Calculations on NaPd3Ge2 (Imma) with DFT-r2SCAN yield a colour CIELAB (L*) of 74, a colour CIELAB (a*) of 1, a colour CIELAB (b*) of -1 and a colour CIELAB (C*) of 1.
Calculations on Ca2Ag17 (R-3m) with DFT-r2SCAN yield a colour CIELAB (L*) of 95, a colour CIELAB (a*) of -1, a colour CIELAB (b*) of 4 and a colour CIELAB (C*) of 4.
With DFT-r2SCAN, we obtain for Zr2PdAs2 (P63/mmc) a colour CIELAB (L*) of 77, a colour CIELAB (a*) of -2, a colour CIELAB (b*) of 6 and a colour CIELAB (C*) of 6.
Calculations on Ag2Au3F6 (R-3c) with DFT-r2SCAN yield a colour CIELAB (L*) of 46, a colour CIELAB (a*) of -2, a colour CIELAB (b*) of -8 and a colour CIELAB (C*) of 8.
With DFT-r2SCAN, we obtain for La2Ni3IrSi4 (P4mm) a colour CIELAB (L*) of 74, a colour CIELAB (a*) of -1, a colour CIELAB (b*) of 8 and a colour CIELAB (C*) of 8.
Calculations on Ni2RhCu5 (Pbam) with DFT-r2SCAN yield a colour CIELAB (L*) of 83, a colour CIELAB (a*) of 1, a colour CIELAB (b*) of 2 and a colour CIELAB (C*) of 3.
With DFT-r2SCAN, we obtain for Zr2ZnN (P63/mmc) a colour CIELAB (L*) of 75, a colour CIELAB (a*) of 3, a colour CIELAB (b*) of -3 and a colour CIELAB (C*) of 4.
Calculations on Ca2Fe5B4 (Fmmm) with DFT-r2SCAN yield a colour CIELAB (L*) of 72, a colour CIELAB (a*) of -1, a colour CIELAB (b*) of 3 and a colour CIELAB (C*) of 3.
With DFT-r2SCAN, we obtain for Pd5AlSb (P4/mmm) a colour CIELAB (L*) of 86, a colour CIELAB (a*) of 0.00, a colour CIELAB (b*) of 6 and a colour CIELAB (C*) of 6.
With DFT-r2SCAN, we obtain for Ru2SbTe3 (Pm) a colour CIELAB (L*) of 73, a colour CIELAB (a*) of 1, a colour CIELAB (b*) of -1 and a colour CIELAB (C*) of 1.
With DFT-r2SCAN, we obtain for Y3Mg3PdZn2 (P-62m) a colour CIELAB (L*) of 85, a colour CIELAB (a*) of -3, a colour CIELAB (b*) of 19 and a colour CIELAB (C*) of 19.
With DFT-r2SCAN, we obtain for Nb2RuPt6 (C2/m) a colour CIELAB (L*) of 82, a colour CIELAB (a*) of 0.00, a colour CIELAB (b*) of -3 and a colour CIELAB (C*) of 3.
Calculations on CaAg3Te3 (R-3) with r²SCAN+rVV10 yield a colour CIELAB (L*) of 48, a colour CIELAB (a*) of -3, a colour CIELAB (b*) of -15 and a colour CIELAB (C*) of 15.
Calculations on PdCuSn4 (I4/mcm) with DFT-r2SCAN yield a colour CIELAB (L*) of 88, a colour CIELAB (a*) of 0.00, a colour CIELAB (b*) of 0.00 and a colour CIELAB (C*) of 1.
Calculations on Sc4Mg5Zr (P4/mmm) with DFT-r2SCAN yield a colour CIELAB (L*) of 82, a colour CIELAB (a*) of -4, a colour CIELAB (b*) of 2 and a colour CIELAB (C*) of 5.
With DFT-r2SCAN, we obtain for Sr2ZnGa7 (P-4m2) a colour CIELAB (L*) of 81, a colour CIELAB (a*) of 2, a colour CIELAB (b*) of -2 and a colour CIELAB (C*) of 3.